Computed values

According to HSE, AgAu3 in Pmm2, No. 25 (remark: doubtful) has a mean density of states in a window of roughly ±0.2 eV centred on EF of 0.210 states/eV per atom.

At the r2SCAN+D3(BJ) level, C10H24P2O4 in C2/m, No. 12 (at 2 GPa) (remark: doubtful: the k-points may have missed a band edge, or a crossing of bands) shows a CBM effective mass of 2.71 mₑ.

At the HSE level, TiBi2Sb in Cmc21 shows a mean density of states in a window of roughly ±0.2 eV centred on EF of 0.451 states/eV per atom, a Hill shear modulus of 40.18 GPa, a Hill-averaged Young's modulus of 101.2 GPa, a Poisson's ratio (Hill) of 0.259, an isotropic aggregate VP of 3.547 km/s and an aggregate shear-wave velocity VS of 2.023 km/s.

According to r²SCAN, MoSr3S6 in C2/m, No. 12 has an atomic volume of 25.7 Å³ per atom.